Relaxed structures from a DFT study of the reaction Ru(cymene)(chd)* + O* → Ru(cymene)* + cyclo[CH(O)CH2CH2CHCHCH]* on Ru(10-15) precovered with 5.9 O per nm²

They can include metastable forms and reference structures, such as a clean host or a free molecule. Learned potentials proposed many of the starting structures, and made any amorphous part.

A slab (O10Ru100), relaxed in rev-vdW-DF2 with the first 50 atoms held:
110
Lattice="14.2115 0 0 -6.4626 11.9131 0 0 0 27.5" pbc="T T F"
Ru 7.378 0.919 6
Ru 6.086 3.301 6
Ru 4.793 5.684 6
Ru 3.501 8.067 6
Ru 2.208 10.449 6
Ru 0.273 0.148 6.134
Ru -1.02 2.53 6.134
Ru -2.312 4.913 6.134
Ru -3.605 7.296 6.134
Ru -4.897 9.678 6.134
Ru 4.793 1.058 6.803
Ru 3.501 3.441 6.803
Ru 2.208 5.824 6.803
Ru 0.916 8.206 6.803
Ru -0.377 10.589 6.803
Ru 11.899 0.287 6.937
Ru 10.607 2.67 6.937
Ru 9.314 5.053 6.937
Ru 8.022 7.435 6.937
Ru 6.729 9.818 6.937
Ru 2.208 1.198 7.607
Ru 0.916 3.581 7.607
Ru -0.377 5.963 7.607
Ru -1.669 8.346 7.607
Ru -2.962 10.729 7.607
Ru 9.314 0.427 7.741
Ru 8.022 2.81 7.741
Ru 6.729 5.192 7.741
Ru 5.437 7.575 7.741
Ru 4.144 9.957 7.741
Ru -0.377 1.338 8.41
Ru -1.669 3.72 8.41
Ru -2.962 6.103 8.41
Ru -4.254 8.485 8.41
Ru -5.547 10.868 8.41
Ru 6.729 0.567 8.544
Ru 5.437 2.949 8.544
Ru 4.144 5.332 8.544
Ru 2.852 7.714 8.544
Ru 1.559 10.097 8.544
Ru 11.25 1.477 9.214
Ru 9.957 3.86 9.214
Ru 8.665 6.242 9.214
Ru 7.372 8.625 9.214
Ru 6.08 11.008 9.214
Ru 4.144 0.706 9.348
Ru 2.852 3.089 9.348
Ru 1.559 5.471 9.348
Ru 0.267 7.854 9.348
Ru -1.026 10.237 9.348
Ru 8.666 1.61 10.007
Ru 7.372 4.004 10.02
Ru 6.074 6.377 10.012
Ru 4.785 8.768 10.007
Ru 3.502 11.153 10.026
Ru 1.574 0.83 10.129
Ru 0.26 3.237 10.124
Ru -1.01 5.603 10.13
Ru -2.313 7.991 10.109
Ru -3.625 10.384 10.128
Ru 6.109 1.767 10.786
Ru 4.789 4.146 10.802
Ru 3.461 6.509 10.821
Ru 2.225 8.912 10.805
Ru 0.907 11.286 10.767
Ru 11.849 3.366 10.915
Ru 10.573 5.742 10.944
Ru 7.996 10.483 10.933
Ru 13.178 0.98 10.953
Ru 9.272 8.106 10.967
Ru 3.467 1.875 11.62
Ru 2.145 4.289 11.618
Ru 0.897 6.619 11.608
Ru -0.421 9.04 11.629
Ru -1.74 11.392 11.629
Ru 10.631 1.157 11.711
Ru 7.976 5.897 11.699
Ru 6.733 8.255 11.691
Ru 9.274 3.507 11.806
Ru 5.422 10.64 11.806
Ru 0.958 2.06 12.287
Ru -1.693 6.831 12.298
Ru -2.953 9.14 12.302
Ru -0.393 4.39 12.382
Ru -4.252 11.576 12.38
Ru 8.062 1.284 12.498
Ru 5.402 6.094 12.453
Ru 4.221 8.41 12.522
Ru 6.741 3.583 12.693
Ru 2.806 10.798 12.702
Ru 5.416 1.436 13.23
Ru 12.617 2.089 13.212
Ru 11.23 4.668 13.159
Ru 10.015 6.857 13.183
Ru 0.325 10.954 13.205
Ru 7.352 11.815 13.206
Ru 4.244 3.736 13.292
Ru 1.488 8.653 13.315
Ru 8.675 9.263 13.291
Ru 2.856 6.22 13.37
O 4.529 10.121 13.542
O 8.476 2.945 13.567
O -5.187 10.988 14.045
O -1.415 3.979 14.06
O 8.524 7.588 14.128
O 5.778 3 14.408
O 1.796 10.394 14.408
O 3.352 4.817 14.553
O 1.819 7.29 14.558
O 13.127 0.963 14.651
